Simulation summary

Within RPBE at r2SCAN's lattice, a vacancy of Si next to interstitial H in 4H-SiC (P63mc) (4H polytype, charge -3, Cs symmetry) (remark: further local modes may be missing) is found to have a H–C bond length at the defect of 1.107 angstrom.